Calculated properties

Calculations on RuNi2Cu2Al5 (space group Amm2) with DFT-PBEsol yield a density of states within about 0.4 eV of the Fermi energy of 0.306 states/eV per atom, a GH of 73.10 GPa, a Young's modulus (Voigt–Reuss–Hill average) of 191.3 GPa, a Poisson's ratio νH in the Hill approximation of 0.308, a longitudinal acoustic velocity (polycrystalline average) of 6.418 km s⁻¹ and a transverse sound velocity vt of the polycrystalline aggregate of 3.378 km s⁻¹.
Calculations on the neutral point defect Fe_{Yb} in C15 YbFe2 (space group Fd-3m) (24-atom cell) with DFT-PBEsol (remark: doubtful) yield a density of states within about 0.4 eV of the Fermi energy of 3.335 states/eV per atom.
With r²SCAN+D3(BJ)+SOC, we obtain for S substituting for C in Zr3AlC2 MAX phase (space group P63/mmc) (1 in 12) a density of states within about 0.4 eV of the Fermi energy of 0.285 states/eV per atom.
Calculations on the neutral point defect V_{Ca} (next to 4 Ca and 12 Pt) in Ca3LaPt8 (space group P3m1) (36-atom cell) with MGGAC yield a density of states within about 0.4 eV of the Fermi energy of 0.497 states/eV per atom.
Calculations on La2Rh3Au (space group R-3m) with HISS yield a density of states within about 0.4 eV of the Fermi energy of 0.515 states/eV per atom.
With DFT-PBEsol, we obtain for the neutral point defect Ti_{Nb} in Ti5NbC3N3 (space group P3m1) (48-atom cell) a density of states within about 0.4 eV of the Fermi energy of 0.333 states/eV per atom.
Calculations on In6GaSn2 (space group C2/m) with SCAN+rVV10 yield a density of states within about 0.4 eV of the Fermi energy of 0.431 states/eV per atom.
Calculations on the neutral point defect Ni_{Zn} (next to 10 Zn) in YNiZn11 (space group P-1) (26-atom cell) with OFR2 yield a density of states within about 0.4 eV of the Fermi energy of 0.411 states/eV per atom.
With hybrid DFT (HSE06), we obtain for VCo3 (space group Pm-3m) a density of states within about 0.4 eV of the Fermi energy of 0.355 states/eV per atom.
With DFT-PBEsol, we obtain for the neutral point defect V_{C} in Sc4CN (space group P2/m) (24-atom cell) a density of states within about 0.4 eV of the Fermi energy of 0.941 states/eV per atom.
With BEEF-vdW, we obtain for Ba2Nb5O9 (space group P4/mmm) a density of states within about 0.4 eV of the Fermi energy of 0.202 states/eV per atom.
Calculations on Ge substituting for Al (2-fold site) in RhAl3 (space group P42/mnm) (1 in 24) with DFT (r2SCAN) yield a density of states within about 0.4 eV of the Fermi energy of 0.210 states/eV per atom.
Calculations on Pt2Ag (space group I41/amd) with rMS-RPBEl (remark: doubtful) yield a density of states within about 0.4 eV of the Fermi energy of 0.390 states/eV per atom.
With optB88-vdW, we obtain for the neutral point defect V_{Sn} (site 3 of 3) in Sn3Ge7Si6 (space group Cm) (32-atom cell) a density of states within about 0.4 eV of the Fermi energy of 0.147 states/eV per atom.
Calculations on the point defect Sn_{Cu} (site 3 of 3) in η2-AlCu (space group C2/m) (1 in 15) with r²SCAN+SOC yield a density of states within about 0.4 eV of the Fermi energy of 0.232 states/eV per atom.
With vdW-DF3-opt2, we obtain for Nb2Pd9Bi (space group P4/mmm) a density of states within about 0.4 eV of the Fermi energy of 0.739 states/eV per atom.